Simulation summary

Formula, Space group, System, Method, Remark, Result
In6 S2 Se3 Te1, Cm, -, DFT (r2SCAN), doubtful: it includes the strain energy of another functional's geometry, energy of formation -0.6 eV/atom
Cl4 Ga1 O1 Ta1, C2, "sheet, 2 ML", DFT (PBEsol), -, mean electron mass 0.66 m_e
Co1 Pd1 Sn4, P4/mmm, -, DFT (PBEsol), -, calculated band gap 0.0 eV
(0001) Au1 Pt3 Sb8 surface, R-3, film thickness 3.8 Å, r²SCAN+SOC, -, work function 4.4 eV
Ga1 Nb6 Ti1, Amm2, "substitutional W on the Ti site (W_Ti), 1 out of 4", hybrid DFT (HSE06), -, substitution energy 0.4 eV
Ni3 Pt1, P6₃/mmc, -, hybrid DFT (HSE06), -, calculated band gap 0.0 eV
N5 Nb4 V1, P-6m2, -, hybrid DFT (HSE06), -, density of states within about 0.4 eV of the Fermi level 0.059 states/eV per atom
(110) Hf3 N5 Ti2 surface, I4/mmm, film thickness 8.8 Å, HISS, -, calculated band gap 0.0 eV
SrMgGe, Pnma, "(001) surface, 12.7 Å film", DFT (PBEsol), -, surface energy 0.8 J/m2
WTiO4, P21212, "(100) surface, 9.3 Å film", hybrid DFT (HSE06), -, calculated band gap 0.9 eV
Ge2 Rh2 U1, Cmme, -, DFT (PBEsol), not the ground state, density of states within about 0.4 eV of the Fermi level 1.671 states/eV per atom; spin polarisation near the Fermi level 61.44 %; largest spin moment on one atom 1.844 μB
In5 La1 Rh6, Cmmm, "neutral In monovacancy (V_In) (site 3 of 3), 36 atoms per supercell, pure elements as reference", PET-OMAD-S (machine-learned potential), -, defect formation energy 2.5 eV
Ba1 Ir2 Sn2, Cmme, -, DFT (r2SCAN), -, density of states within about 0.4 eV of the Fermi level 0.559 states/eV per atom
(10-10) Cu1 In1 Pd2 Sc4 surface, R-3m, film thickness 4.1 Å, DFT (r2SCAN), -, mean distance to the nearest neighbour 2.655 Å; distance between the film's outermost nuclei 3.324 Å; shortest distance between two atoms 2.495 Å
Mg2Au3Ag4, C2/m, "(001) surface, 8.1 Å film", r²SCAN+SOC, -, calculated band gap 0.0 eV
Mn1 Ni1 S1 Te1, R3m, -, r²SCAN+rVV10, -, net moment 0.9 μB/atom